DFT results

[DFT (r2SCAN)] Ba3Hf2MoO9 in P-3m1: lattice constant a = 5.855 Å, lattice constant c = 7.170 Å
[DFT (r2SCAN)] aluminum titanium carbide (Al4Ti3C6) in R-3m, #166, Hf_Ti (site 2 of 2), 1 in 12: lattice constant a = 3.223 Å, lattice constant c = 47.24 Å, mean distance from the doped site to its 6 nearest neighbours = 2.286 Å, change in volume per atom = 0.924 %
[DFT (r2SCAN)] YFe2SiP in I4mm, Ni substituting for Fe, 1 in 10: lattice constant a = 3.857 Å, lattice constant c = 9.496 Å, mean distance from the doped site to its 4 nearest neighbours = 2.279 Å, change in volume per atom = -0.050 %
[DFT-PBEsol] MnFe2PdNi2 intermetallic, (110) film, about 7 Å thick: lattice constant a = 3.686 Å, lattice constant b = 10.53 Å, mean distance to the nearest neighbour = 2.441 Å, height between the outermost atoms = 6.138 Å
[DFT (r2SCAN)] aluminum germanide (Al8Ge) in I4/mmm, #139, Zn_Al (next to 11 Al and 1 Ge), 1 in 24: lattice constant a = 8.538 Å, lattice constant c = 3.968 Å, mean distance from the doped site to its 12 nearest neighbours = 2.821 Å, change in volume per atom = 0.023 %
[DFT (r2SCAN)] enargite Cu3AsS4, Te_S (site 2 of 3), 1 in 16: lattice constant a = 7.434 Å, lattice constant b = 6.454 Å, lattice constant c = 6.193 Å, mean distance from the doped site to its 4 nearest neighbours = 2.524 Å, change in volume per atom = 2.622 %
[DFT (r2SCAN)] LaNi2Al5 intermetallic in Immm, #71: lattice constant a = 4.014 Å, lattice constant b = 7.011 Å, lattice constant c = 9.663 Å
[hybrid DFT (HSE06)] CsKSiH6 in F-43m: lattice constant a = 8.255 Å, density = 2.434 g/cm³, mean distance to the nearest neighbour = 1.907 Å, shortest distance between two atoms = 1.608 Å
[DFT (r2SCAN)] γ′-Ni3Al in Pm-3m, #221, Au_Al, 1 in 8: lattice constant a = 3.547 Å, mean distance from the doped site to its 12 nearest neighbours = 2.561 Å, change in volume per atom = 1.770 %
[DFT (r2SCAN)] cadmium zinc sulfide (CdZn2S3) in Cm, #8, In_Cd (site 2 of 2), 1 in 6: lattice constant a = 14.64 Å, lattice constant b = 3.904 Å, lattice constant c = 9.458 Å, mean distance from the doped site to its 4 nearest neighbours = 2.590 Å, change in volume per atom = 0.844 %
[DFT (r2SCAN)] vanadium tungsten boride (VW2B2) in P4/mbm, #127, Ga_B, 1 in 12: lattice constant a = 5.934 Å, lattice constant c = 3.164 Å, mean distance from the doped site to its nearest neighbour = 2.102 Å, change in volume per atom = 3.043 %
[DFT (r2SCAN)] Ge6Si5C in Pm, Bi substituting for Ge (site 2 of 6), 1 in 12: lattice constant a = 6.671 Å, lattice constant b = 3.881 Å, lattice constant c = 9.415 Å, mean distance from the doped site to its 4 nearest neighbours = 2.620 Å, change in volume per atom = 3.327 %